Simulation summary

bare W(100) surface, one impact of a neutral 8 eV He atom, incident along the normal, on a line that passes 1.63 Å from W at the top and 1.06 Å from W 1.5 Å below the top, slab at 0 K, depths below the host's highest atom, negative above it / r2SCAN molecular dynamics (remark: one trajectory, not a mean) / slab kinetic energy at 101.4 fs 0.28 eV
bare Pt(111) surface, one impact of a neutral 14.3 eV Xe atom, incident at 45° from the normal, on a line that passes 0.94 Å from Pt at the top and 1.90 Å from Pt at the top, slab at 0 K, depths below the host's highest atom, negative above it / r2SCAN molecular dynamics (remark: one trajectory, not a mean) / slab kinetic energy at 1.3 fs 0.00 eV / slab kinetic energy at 16.5 fs 0.00 eV / slab kinetic energy at 30.6 fs 0.00 eV / slab kinetic energy at 44.7 fs 0.00 eV / slab kinetic energy at 59 fs 0.01 eV / slab kinetic energy at 74 fs 0.24 eV
Si(100)-(2×1), with one Cl on each dimer atom, one impact of a neutral 25 eV Ar atom, incident along the normal, aimed at a point 0.1 Å from the middle of the widest gap between the top atoms, on a line that passes 1.90 Å from Si 1.2 Å below the top and 0.15 Å from Si 2.5 Å below the top, slab at 0 K, depths below the host's highest atom, negative above it / r2SCAN molecular dynamics (remark: one trajectory, not a mean) / slab kinetic energy at 556 fs 2.29 eV